According to harmonic transition-state theory on RPBE//rev-vdW-DF2, the dissociation of adsorbed CHOH to adsorbed COH and H on Sc/Si-terminated ScSi(010) (unit cell with c < a < b) has a log10 of the forward rate constant in s⁻¹ at 200 °C of 2.7, a log10 of the forward rate constant in s⁻¹ at 300 °C of 4.6 and a log10 of the forward rate constant in s⁻¹ at 400 °C of 6.0.

According to harmonic transition-state theory on r2SCAN+rVV10//rev-vdW-DF2, the bond scission of adsorbed CFC(O)O that gives CC(O)O* and F* on ruthenium (0001) (remark: the same calculation in rev-vdW-DF2 missed its lab check on barriers) has a log10 of the forward rate constant in s⁻¹ at 200 °C of 9.6, a log10 of the forward rate constant in s⁻¹ at 300 °C of 10.2, a log10 of the forward rate constant in s⁻¹ at 400 °C of 10.7 and a 300 °C reverse rate constant per site at unit coverages, log10(k/s⁻¹) of -0.2.